DFT results

At the ωB97X-D3(BJ) level, the gas-phase ligand exchange PtH(CH3)(CO)2 + SiH4 → PtH2(CO)2 + SiH3CH3 shows a Pt-H distance (new bond in the first product) of 1.60 Å, a Pt-H Mayer bond order (new bond in the first product) of 0.85, a Hirshfeld charge on the Pt in the first product of 0.11 e, a Si-C distance (new bond in the second product) of 1.87 Å, a Si-C Mayer bond order (new bond in the second product) of 1.10 and a Hirshfeld charge on the Si in the second product of 0.31 e.